Simulation summary

r²SCAN ΔSCF on r²SCAN+rVV10 geometries gives a surface Co atom (bonded to 9 Co, and to N and C of the adsorbate; 0.2 Å above the adsorbate-free surface's top heavy atom) beside the adsorbed product of the step NMe2* → MeN=CH2* + H* (earlier: NMe2 is adsorbed alone) on clean Co(0001) (adsorbed at an areal density of 1.19/nm²) (remark: its lab check passed, but had no case like this; the product may have lower forms; about the mean of a spin-split line) a core-level Co 2p3/2 binding-energy shift (relative to the substrate's own line) of 0.04 eV, an initial-state part of the Co 2p3/2 shift (relative to the substrate's own line) of -0.08 eV and a final-state (screening) part of the Co 2p3/2 shift (relative to the substrate's own line) of 0.12 eV.